Compound, Symmetry, System, Functional, Remark, Result
ordered Sn₀.₄Ge₀.₆Se₀.₂Te₀.₈, #160, -1.6% biaxial strain in the (11-20) plane, rev-vdW-DF2, -, energy difference ΔE with respect to the unstrained lattice 3.648 meV/atom; mean in-plane stress σ∥ (positive = tensile) -1.282 GPa
tetragonal BaO₂, -, "-3% uniaxial strain along [100], other dimensions held", PBEsol, -, "energy difference ΔE with respect to the unstrained lattice 7.214 meV/atom; σ (uniaxial, tension positive) -4.489 GPa"
HfSeH₂, #160, "-2.25% biaxial strain in the (0001) plane, other dimensions held", vdW-DF3-opt1, -, energy difference ΔE with respect to the unstrained lattice 12.77 meV/atom; mean in-plane stress σ∥ (positive = tensile) -7.788 GPa
ordered AlAs₀.₂Sb₀.₈, #160, "+3% uniaxial strain along [1-100], other dimensions held", r2SCAN, -, "energy difference ΔE with respect to the unstrained lattice 8.265 meV/atom; σ (uniaxial, tension positive) 3.072 GPa"
Ti3InN, Pm-3m, -2% biaxial strain in the (001) plane, r2SCAN, doubtful, energy difference ΔE with respect to the unstrained lattice -4.388 meV/atom
ordered Rb₀.₅K₀.₅LiSe, #99, +3% biaxial strain in the (110) plane, PBEsol, -, energy difference ΔE with respect to the unstrained lattice 6.590 meV/atom; mean in-plane stress σ∥ (positive = tensile) 1.371 GPa
α-GeSe, #62, -0.5% uniaxial strain along [010], LDA, -, "energy difference ΔE with respect to the unstrained lattice 0.110 meV/atom; σ (uniaxial, tension positive) -0.323 GPa"
CsK₃AuCl₃, #221, -1.5% biaxial strain in the (111) plane, SCAN+rVV10, -, energy difference ΔE with respect to the unstrained lattice 1.072 meV/atom; mean in-plane stress σ∥ (positive = tensile) -0.292 GPa
Tl3VO4, Imm2, +1.5% uniaxial strain along [100], MACE-MPA-0 (machine-learned potential), -, "energy difference ΔE with respect to the unstrained lattice 0.588 meV/atom; σ (uniaxial, tension positive) 0.570 GPa"
Cu3N, Pm-3m, -1.5% uniaxial strain along [111], r2SCAN+rVV10, -, "energy difference ΔE with respect to the unstrained lattice 0.523 meV/atom; σ (uniaxial, tension positive) -0.819 GPa"
AuPS2, Cm, +2.4% uniaxial strain along [001], PBEsol+D3(BJ), -, "energy difference ΔE with respect to the unstrained lattice 1.640 meV/atom; σ (uniaxial, tension positive) 1.133 GPa"
SnSi3, R3m, "+1.6% biaxial strain in the (0001) plane, other dimensions held", SevenNet-l3i5 (machine-learned potential), -, energy difference ΔE with respect to the unstrained lattice 5.472 meV/atom; mean in-plane stress σ∥ (positive = tensile) 2.211 GPa
4H-Ge, #194, -0.8% uniaxial strain along [11-20], LDA, -, "energy difference ΔE with respect to the unstrained lattice 0.553 meV/atom; σ (uniaxial, tension positive) -0.961 GPa"
InAl2BN4, P-42m, +2% biaxial strain in the (001) plane, MS2, -, energy difference ΔE with respect to the unstrained lattice 8.049 meV/atom; mean in-plane stress σ∥ (positive = tensile) 6.295 GPa
LaLuCo2Si2, Imma, -1.2% uniaxial strain along [100], r2SCAN, -, energy difference ΔE with respect to the unstrained lattice 1.680 meV/atom
HgGa₄P₄Se, #160, "+1.5% biaxial strain in the (0001) plane, other dimensions held", r2SCAN+D3(BJ), -, energy difference ΔE with respect to the unstrained lattice 5.625 meV/atom; mean in-plane stress σ∥ (positive = tensile) 2.711 GPa
AlPS₃Se, #1, -0.8% biaxial strain in the (001) plane, PBEsol, -, energy difference ΔE with respect to the unstrained lattice 0.178 meV/atom; mean in-plane stress σ∥ (positive = tensile) -0.153 GPa
ordered In₀.₂₅Ga₀.₇₅P₀.₅Sb₀.₅, #156, -1.5% biaxial strain in the (0001) plane, PET-OMat-S (machine-learned potential), -, energy difference ΔE with respect to the unstrained lattice 4.717 meV/atom; mean in-plane stress σ∥ (positive = tensile) -1.914 GPa
Rb₂AuCuSe₂, #12, +2% uniaxial strain along [001], PBEsol, -, "energy difference ΔE with respect to the unstrained lattice 1.581 meV/atom; σ (uniaxial, tension positive) 0.728 GPa"
ordered Ge₀.₇₅Si₀.₂₅, #115, +1.5% uniaxial strain along [001], PET-OMAD-S (machine-learned potential), -, "energy difference ΔE with respect to the unstrained lattice 1.162 meV/atom; σ (uniaxial, tension positive) 1.198 GPa"
3R-MoSe₂, #160, -3% uniaxial strain along [11-20], GFN1-xTB (tight binding), doubtful: it relaxed to a cell whose proportions differ from the given one's by over 8%, "energy difference ΔE with respect to the unstrained lattice 7.199 meV/atom; σ (uniaxial, tension positive) -3.944 GPa"
MgAs₂, #98, +3.6% shear strain between [110] and [001], rSCAN, -, energy difference ΔE with respect to the unstrained lattice 2.614 meV/atom; τ 0.958 GPa
LaCuS₂, #156, +0.75% shear strain between [0001] and [1-100], r2SCAN, -, energy difference ΔE with respect to the unstrained lattice 0.086 meV/atom; τ 0.164 GPa
Nb10CoRh, C2/m, "+3% biaxial strain in the (100) plane, other dimensions held", PET-OMat-S (machine-learned potential), -, energy difference ΔE with respect to the unstrained lattice 36.92 meV/atom; mean in-plane stress σ∥ (positive = tensile) 10.72 GPa
BaPdO₃, #186, "+2.4% uniaxial strain along [11-20], other dimensions held", PET-OMat-S (machine-learned potential), -, "energy difference ΔE with respect to the unstrained lattice 2.856 meV/atom; σ (uniaxial, tension positive) 2.292 GPa"
β-ZrMo₂O₈, -, -2% uniaxial strain along [100], r2SCAN, -, "energy difference ΔE with respect to the unstrained lattice 1.534 meV/atom; σ (uniaxial, tension positive) -1.810 GPa"
AlPS4, I-4, +1.5% biaxial strain in the (001) plane, PET-OMat-S (machine-learned potential), -, energy difference ΔE with respect to the unstrained lattice 0.691 meV/atom; mean in-plane stress σ∥ (positive = tensile) 0.406 GPa
GeSb₂Te₄, #160, -2% biaxial strain in the (0001) plane, rev-vdW-DF2, -, energy difference ΔE with respect to the unstrained lattice 6.097 meV/atom; mean in-plane stress σ∥ (positive = tensile) -1.553 GPa
Mg2Zn2S3Se, Pm, +0.8% uniaxial strain along [010], PBEsol+D3(BJ), -, "energy difference ΔE with respect to the unstrained lattice 0.261 meV/atom; σ (uniaxial, tension positive) 0.505 GPa"
Al₂NP, #160, -3.6% biaxial strain in the (0001) plane, r2SCAN+rVV10, -, energy difference ΔE with respect to the unstrained lattice 31.93 meV/atom; mean in-plane stress σ∥ (positive = tensile) -9.382 GPa
Au, Fm-3m, -3% uniaxial strain along [001], EAM (force field), -, "energy difference ΔE with respect to the unstrained lattice 1.381 meV/atom; σ (uniaxial, tension positive) -0.610 GPa"
hexagonal close-packed Al, -, -1.6% uniaxial strain along [0001], MS2, doubtful, energy difference ΔE with respect to the unstrained lattice 1.684 meV/atom